{"compound": "CaLaIr2Al", "space_group": "No. 44", "method": "DFT-r2SCAN", "calculated SOC-corrected band gap [eV]": 0.00}
{"compound": "CsPtTeO6", "space_group": "No. 149", "method": "DFT-r2SCAN", "calculated SOC-corrected band gap [eV]": 0.12}
{"compound": "Pb2As2Po5", "space_group": "No. 164", "method": "r²SCAN+rVV10", "calculated SOC-corrected band gap [eV]": 0.00}
{"compound": "CoIr", "space_group": "No. 123", "method": "DFT-r2SCAN", "calculated SOC-corrected band gap [eV]": 0.00}